Calculated properties

Compound	Symmetry	Case	Theory	Remark	Result	measured
filled skutterudite BaPt4Ge12	-	(3 1 0) slab	BEEF-vdW, on RPBE's structures	-	E_ads(H) from BEEF-vdW -0.12 eV; ΔE_CO* (BEEF-vdW) -1.00 eV; BEEF-vdW adsorption energy difference E_ads(H) − E_ads(CO) 0.87 eV	-
cubic Zr4Co7Ga6	Im-3m	-	r2SCAN	-	shear modulus 75 GPa; modulus of elasticity in tension 191 GPa	-
Fe2P-type Pt2Ge	-	-	r2SCAN	-	net spin moment 0.0 μ_B/atom	-
orthorhombic Mg2GeO4	Imma	-	r2SCAN+rVV10	-	formation enthalpy -2.6 eV atom⁻¹	-
hexagonal Ta6Ga5	P63/mmc	-	r2SCAN	-	volume per atom 17 Å^3/atom	-
triclinic Li2ZnW2O8	P-1	neutral vacancy on the oxygen sublattice	r2SCAN+U	-	vacancy-induced change in total magnetic moment 0.00 μ_B	-
tetragonal Ga2BiSb	I-42d	-	r2SCAN+rVV10	-	specific surface energy of the easiest face in its most favourable termination 0.54 J/m²	-
Sc12Ni6In	Im-3	-	r2SCAN	the magnetic order is undecided	net spin moment 0.1 μ_B/atom	-
NH4NO3 phase II	-	-	r2SCAN+rVV10	-	density 1.82 g/cm3; decomposition energy (negative if stable) 211 meV atom⁻¹; E_coh 3.60 eV atom⁻¹	density 1.666 g/cm³ (tetragonal, stable 84 to 125 C); NH4NO3 (solid, Pmmn): cohesive energy 2929.1 kJ/mol (enthalpy of atomisation at 298 K)
monoclinic Cu2TiSe3	C2/m	-	r2SCAN	-	calculated minimum direct band gap 0.47 eV	-
MoNCl3	P-1	-	r2SCAN+D4	-	calculated band-gap energy 1.9 eV	-
orthorhombic Cr2B	Fddd	(0 1 0) slab	r2SCAN	-	surface energy γ 3.1 J/m²	-
orthorhombic Cs2SnP2	Ibam	-	r2SCAN+rVV10	-	net spin moment 0.0 μ_B/atom	-
monoclinic Li7W5O16	Cm	-	r2SCAN	the magnetic order is undecided	site magnetic moment (max.) 0.16 μ_B; magnetization 0.04 T; abs(P(E_F)) 13 %; ferromagnetic stabilization energy relative to the lowest competing magnetic order -1 meV per magnetic atom	-
cubic Lu6Al2C	Fm-3m	(1 1 1) slab	r2SCAN+rVV10	-	work function 3.9 eV	-
monoclinic La3Ni4Al7	C2/m	(1 1 2) slab, NSP calculation	r2SCAN+rVV10	-	surface energy γ 1.3 J/m²	-